Calculated properties

r²SCAN gives vacancy-assisted chromium migration in hexagonal Re (rhenium) (P6₃/mmc) (on Re's site, paired with a vacancy of Re) (remark: this method missed its lab check on differences between solutes) a Q with thermal equilibrium vacancies of 4.72 eV and an E_a for diffusion at constant c_v of 1.47 eV. RPBE on r²SCAN geometries gives vacancy-assisted aluminum migration in cubic HfC (hafnium monocarbide) (Fm3̄m) (on Hf's site, paired with a vacancy of Hf, rich limits set by the pure elements or spontaneous vacancies, ignoring other compounds) (remark: the same calculation in r2SCAN missed its lab check; a lower path may be missing; diffusion in real samples may be far faster) a Q with thermal equilibrium vacancies (Hf-rich limit) of 10.89 eV and a Q with thermal equilibrium vacancies (C-rich limit) of 9.77 eV.